Calculations on Fe₅B₆ [Cmmm, no. 65] with DFT-r2SCAN yield a maximum magnetic moment on an individual atom of 1.90 μ_B, a spontaneous magnetization of 1.22 T, a modulus of the electron spin polarization P(EF) of 44 % and an E(lowest non-FM order) − E(FM) of 7 meV per magnetic atom.
Calculations on SrRu3O9 [C2/m] with DFT-r2SCAN yield a maximum magnetic moment on an individual atom of 0.96 μ_B, a spontaneous magnetization of 0.00 T and a modulus of the electron spin polarization P(EF) of 0.00 %.